Computed values

Q: What does r2SCAN+rVV10 give for N2H4 adsorbed on the hydroxylated (-111) surface of monoclinic HfO2 carrying 2.3 terminal OH, 2.3 bridging OH and 2.3 H2O per nm² (molecular adsorbate, areal density 0.76 nm⁻²)?
A: The net Bader charge on the adsorbate is 0.08 e and the vacuum level shift on adsorption is -0.62 eV.

Task: estimate the LAK on r2SCAN geometries result for an O atom (bonded to 1 In and 3 Zn; 2.53 Å from the defect) at an O vacancy holding one H (charge -1; as H on metal; the missing O was bonded to 2 In and 2 Zn; nearest metals Zn at 1.5 Å, In at 1.7 Å, Zn at 2.1 Å, In at 2.5 Å and In at 3.5 Å) in amorphous In-Ga-Zn oxide (In:Ga:Zn = 2:1:3) (remark: such values missed their lab check; a learned potential made the glass; it may ionize in a larger cell; metals trap two of the electrons, and in HSE06 such forms are almost never as stable as charge +1).
Answer: quadrupole coupling C_Q of ¹⁷O -1.01 MHz

Task: estimate the transition-state theory with Eckart tunneling on ωB97M-V//ωB97X-D3(BJ) result for the gas-phase oxidative addition WCp2 + HF → WHCp2F (remark: this method missed its lab check on rates; needs a change of spin, so may be far slower; may be far slower at low pressure; a path in another spin may be far faster; strong spin-orbit coupling is left out).
Answer: log10 of the reaction probability per collision (100 °C, triplet path, high-pressure limit) -12.5, log10 of the reaction probability per collision (200 °C, triplet path, high-pressure limit) -10.6, log10 of the reaction probability per collision (300 °C, triplet path, high-pressure limit) -9.4 and log10 of the reaction probability per collision (400 °C, triplet path, high-pressure limit) -8.5

Task: estimate the B3LYP-D4/C-PCM with no outer waters result for the [La(C6H5O2)(H2O)8]2+ cation in aqueous media (tricapped trigonal prismatic, singlet, ligand bound by 1 phenolic O, protonated at phenolic O; ligand, in any protonation state: catecholate).
Answer: highest harmonic wavenumber 3842 cm-1